Calculated properties

Within r2SCAN+U, NiSeO₄ (nickel selenate) (space group #63) is found to have a net magnetization of 0.00 μB/atom.
Within r2SCAN, YGa₆ (space group #125) is found to have a net magnetization of 0.00 μB/atom.
Within PBEsol, KBaMg₂AgAs₃ (space group #186) is found to have a net magnetization of 0.00 μB/atom.
TeS₂ (tellurium disulfide) (space group #61) was studied in rev-vdW-DF2, where its net magnetization equals 0.00 μB/atom.
BaMo3O10 (space group P21/c) was studied in HSE06, where its net magnetization equals 0.00 μB/atom.
NaLi2Sr8Cu2Si4Cl5 (space group R-3m) was studied in HSEsol, where its net magnetization equals 0.00 μB/atom.
Within r2SCAN, CaSn2F9 (space group P1) is found to have a net magnetization of 0.00 μB/atom.
SrLaMgFeO₆ (space group #8) was studied in r2SCAN+rVV10, where its net magnetization equals 0.00 μB/atom.
Within r2SCAN+U+rVV10, CuGa2(SeO3)4 (space group P21/c) (remark: the magnetic order is undecided) is found to have a net magnetization of 0.00 μB/atom.
Within r2SCAN, YAgSe2 (space group P-421m) is found to have a net magnetization of 0.00 μB/atom.
NaO (sodium peroxide) (space group #166) was studied in r2SCAN (remark: the magnetic order is undecided), where its net magnetization equals 0.50 μB/atom.
NaCa₃C₁₆Cl₃ (space group #156) was studied in r2SCAN+rVV10, where its net magnetization equals 0.00 μB/atom.
RhIn (space group #123) was studied in r2SCAN+rVV10, where its net magnetization equals 0.00 μB/atom.
Cu₃As₅TeO₁₈ (space group #150) was studied in r2SCAN, where its net magnetization equals 0.07 μB/atom.
Within r2SCAN, K₅NaLiAl₃Ge₂O₁₂ (space group #1) is found to have a net magnetization of 0.00 μB/atom.
Within r2SCAN, RbHf₂B₆ (space group #57) is found to have a net magnetization of 0.00 μB/atom.